First-principles data

The V_In^{0} defect (site 5 of 5) in GaIn5P5Sb (Pmm2) (supercell size: 24 atoms, reference: pure elements) was studied in r2SCAN, where its defect formation energy equals 4.5 eV.
Within MACE-MPA-0 (machine-learned potential), the Ag_Au^{0} defect (next to 3 Ag, 4 Au and 5 Zn) in Zn4Ag4Au5 (P-1) (supercell size: 26 atoms, reference: pure elements) is found to have a defect formation energy of 0.2 eV.
Within PBEsol, a neutral C vacancy in YFe2Ga2C (P4/mmm) (24-atom cell, from the pure elements) is found to have a defect formation energy of 0.4 eV.
Within r2SCAN, the Ge_V^{0} defect (site 2 of 3) in V7Ge (I4/mmm) (Ge-rich limit, 32-atom supercell) is found to have a defect formation energy of -1.7 eV.
The Sn_i^{0} defect in SnPt12Y3 (P4/mmm) (supercell size: 32 atoms, reference: pure elements) was studied in PBEsol, where its defect formation energy equals 3.1 eV.
The Hf_Ni^{0} defect (site 2 of 3) in Ni9Hf2Ca (R-3m) (supercell size: 36 atoms, reference: pure elements) was studied in PBEsol, where its defect formation energy equals -0.7 eV.
Within LDA, a neutral W vacancy in WSSe (Pnma) (24-atom cell, from the pure elements) (remark: doubtful: it includes the strain energy of another functional's geometry) is found to have a defect formation energy of 5.3 eV.
The Pt_Au^{0} defect in AuPt2Sc3 (P4/mmm) (supercell size: 24 atoms, reference: pure elements) was studied in r²SCAN+SOC, where its defect formation energy equals -0.6 eV.